Computed values

When BiSnIn3 (C2/m) is calculated with r2SCAN+rVV10, the (ρλ)_max (worst transport axis) is 16.2 ×10⁻¹⁶ Ω m².

We ran r2SCAN on Pd2CuAu6 (C2/m) and found that its (ρλ)_max (worst transport axis) is 13.4 ×10⁻¹⁶ Ω m².

When Rh2Te (Pnma) is calculated with r2SCAN, the interband ε_2 at 3 eV is 17 and the interband ε_2 at 5 eV is 6.8.

When Mn3Y2Ge4 (Cmce) is calculated with r2SCAN, the heat of formation is -0.56 eV atom⁻¹.